DFT results

## amorphous mixed oxide of indium, gallium and zinc in the atomic proportions 1:2:1, Ga atom (neighbours O at 1.86, 1.90 and 1.93 Å; H at 1.54 Å; nearest metal Ga at 3.21 Å; 1.54 Å from the defect) at interstitial H (charge -1; as H on metal; nearest metals Ga at 1.5 Å, Ga at 2.6 Å, Ga at 2.8 Å, Ga at 3.4 Å and Zn at 3.4 Å)
HSE06 on r²SCAN geometries results
remark: such values missed their lab check; a learned potential made the glass; usually not the lowest form at this charge; includes a lasting rearrangement of the glass
⁷¹Ga quadrupole coupling C_Q (eQV_zz/h): -29.3 MHz
electric-field-gradient (EFG) asymmetry η: 0.34

## Ti_1 on clean MgO(100)
r²SCAN+rVV10 results
remark: this method missed its lab check on barriers
adatom migration barrier for hopping in the most favorable direction: 0.625 eV